Simulation summary

Crystal; Symmetry; Method; Result
Cu2InGaTe4; I-4; DFT (PBEsol); cell volume per atom 28.2 A^3/atom
Ga3InSb4; P-43m; PBE+D3; ΔH_f -0.15 eV atom⁻¹